Within DLPNO-CCSD(T)/CBS//B3LYP-D4 plus ωB97M-V/SMD solvation with no outer waters, the displacement of 3 H2O from [Hf(OH)2(H2O)6]²⁺(aq) by C2H5NO2(aq) to form [Hf(C2H4NO2)(OH)(H2O)4]²⁺(aq) (ligand, in any protonation state: acetohydroxamate) (remark: not checked against measurements, and ωB97M-V/SMD's mean absolute error on binding constants is 9.3 log units) is found to have a logarithmic equilibrium constant log K at 25 °C of 14.3.

Within DD-r2SCAN, a nitrogen–tin defect pair (N_Si–Sn_Si) in diamond cubic silicon in No. 227 (overall spin moment 1 μB when the defect charge is 0, 0 μB when it is -1) (remark: such barriers missed their lab check, and real ones can be far lower) is found to have a classical barrier for electron capture at charge state 0 (configuration-coordinate diagram) of 0.01 eV, a ΔEb for e⁻ capture (Marcus), initial charge state 0 of 0.00 eV and an Eb (Marcus), hole capture, q = -1 of 0.67 eV.

The reaction Si-O + H2 → Si-H + H-O of one molecule with one Si-O bond in reduced-density amorphous SiO2 (at the bond with the lowest-energy activated complex found) was studied in PBE0-D3(BJ) on r2SCAN+rVV10 geometries (remark: barely checked against measurements; the glass is a bond-switching model; probably about 0.2 eV too low, to judge by coupled cluster on molecules), where its Ea (from the molecule's lowest state next to the bond) equals 2.06 eV.

Within r²SCAN, a Si dangling bond (backed by two Si and one O) near the interface of HfO2 on Si(001) (0.4 Å into the Si from interface 1, the upper (001) face of Si against HfO2, total charge 0, reaction: Si-H + H2O → Si-OH + H2) (remark: one path at one site in one model; more than one step, with one saddle converged; not checked against measurements) is found to have an energy of the transition state relative to the final state of 2.08 eV.

The reaction O-H* + In(NMe2)3 → O-In(NMe2)2* + HNMe2 (first ligand exchange) on hydroxylated β-Ga2O3(010), with 5.8 terminal OH and 5.8 bridging OH per nm² (1.37 nm² cell) was studied in ωB97M-V//r2SCAN+rVV10 (remark: r2SCAN+rVV10 missed its lab check on barriers; a barrierless path may exist; a more strongly bound state lies off this path), where its surface reaction barrier from the adsorbed reactant, E_act equals 0.44 eV.

A surface O atom (bonded to H and Zn, and to Al of the adsorbate; donating an H bond to O; level with the adsorbate-free surface's top heavy atom) beside the adsorbed product of the step O-H* + AlMe3 → O-AlMe2* + CH4 on hydroxylated wurtzite ZnO(10-10), with 3.0 terminal OH, 3.0 bridging OH and 3.0 H2O per nm² (coverage 0.75 per nm²) was studied in r2SCAN+rVV10 (remark: the product may have lower forms), where its r(O-H) equals 0.99 Å, its r(O-Zn) equals 1.96 Å, its O–Al(ads) bond length equals 1.80 Å and its H-to-acceptor separation in the H bond donated to oxygen equals 1.74 Å.

copper substituted for ruthenium at the coincidence interface of RuAl(110) and oxygen-terminated alpha-quartz SiO2(0001) (substitutional on Ru (2.5 Å from the interface plane, one solute per 1.26 nm²), 10:6 commensurate cells, misorientation 0°, SiO2 strains 1.1% and -1%) was studied in r²SCAN (remark: not checked against measurements; an idealized interface, with no sites tried inside the SiO2; the partner has distorted; may not be fully relaxed; the host has moments that may be an artifact; the interface was relaxed in a higher electronic state), where its bulk-to-segregation-site energy difference for the solute, substitutional in bulk RuAl as reference (negative = exothermic segregation) equals -0.12 eV.

the reaction MoOCl3* → MoCl3* + O* on Mo(110) precovered with 10.7 O per nm² (1.12 nm² cell) was studied in r2SCAN+rVV10//rev-vdW-DF2 (remark: the same calculation in rev-vdW-DF2 missed its lab check on clean surfaces' barriers; the layer has a lower arrangement that the search missed; the barrier may be far too high, as the path may not begin at the reactant's lowest pose; the layer rearranges into a higher form than its reference, and a lower one may exist; only an estimate, as no saddle converged), where its ETS − E(gas-phase reactant) equals -1.73 eV and its change in apparent activation energy relative to the clean surface, both measured from the gas phase equals 3.46 eV.